Compound; System; Functional; Remark; Result
Ge(001) surface with a 2×1 surface unit cell and H termination; reaction H* + H* → H2(g) (recombinative desorption) at facing atoms of two dimer rows (Ge-H and Ge-H), surface supercell of 2.56 nm²; RPBE//r²SCAN+rVV10; not checked against measurements; "overall reaction energy, products separated 1.33 eV; ΔE_r to the adsorbed product state, prior to desorption 1.36 eV; energy needed to release the adsorbed product into the gas phase -0.03 eV"
reaction AlH(CH3)2* → AlH(CH3)* + CH3* on Al-terminated RuAl(100) precovered with 2.5 (EtCp) per nm²; A = 1.61 nm²; optB88-vdW//rev-vdW-DF2; "this method puts whole depositions too far uphill; the layer rearranges into a higher form than its reference, and a lower one may exist; the search may have missed a lower arrangement of the layer"; ΔE of reaction with adsorbates at infinite separation 0.21 eV